DFT results

crystal, symmetry, case, functional, remark, result
Ni3In, P63/mmc, "Al substituting for In, 1 in 6", vdW-DF-cx, doubtful, total spin magnetic moment of the cell 2.577 μB
GeS2 (germanium(IV) sulfide), "Fdd2, no. 43", "substitutional cobalt impurity at the germanium site (CoGe) (site 1 of 2), 1/12 substitution", PBEsol, -, total spin magnetic moment of the cell 1 μB; largest atomic spin magnetic moment 0.637 μB
orthorhombic-II hafnia, -, "substitutional strontium impurity at the hafnium site (SrHf), 1/16 substitution", LDA, -, total spin magnetic moment of the cell 0.003 μB; largest atomic spin magnetic moment 0.000 μB
BaTiO3 (BTO), "C2221, no. 20", "substitutional molybdenum impurity at the titanium site (MoTi) (site 1 of 2), 1/6 substitution", r²SCAN, -, total spin magnetic moment of the cell 2 μB
RbNa2AuO2, "Pnnm, no. 58", "substitutional calcium impurity at the sodium site (CaNa), 1/16 substitution", DD-RSH-CAM, doubtful, total spin magnetic moment of the cell 1 μB
Cu2CoCrO4, "C2/m, no. 12", "substitutional vanadium impurity at the chromium site, 1/4 substitution", r²SCAN, -, total spin magnetic moment of the cell 1 μB; largest atomic spin magnetic moment 2.492 μB
ordered In0.8Ga0.2P, "I-4, no. 82", "neutral indium vacancy defect (VIn), 30 atoms/cell", r2SCAN+rVV10, -, total spin magnetic moment of the cell 3 μB; largest atomic spin magnetic moment 0.417 μB
Ag2SeO3 (silver selenite), "P21/c, no. 14", "substitutional phosphorus impurity at the oxygen site (PO) (site 3 of 3), 4.17% P substitution", MGGAC, -, total spin magnetic moment of the cell 1.017 μB; largest atomic spin magnetic moment 0.133 μB